1. zinc-blende GeSi in F-43m, Zn on Ge's site, ordered model, charge -2: DFT-PBEsol direction-independent on-site spring constant k of zinc 9.4 eV/Å²
2. MgO in Fm-3m, Zn on Mg's site, neutral: DFT-PBEsol direction-independent on-site spring constant k of zinc 9.2 eV/Å²